Compound; Space group; Functional; Modulus of rigidity (G) [GPa]; Young's modulus of elasticity [GPa]
Cu1 Os9; P-6m2, hexagonal; DFT-PBE; 198; 500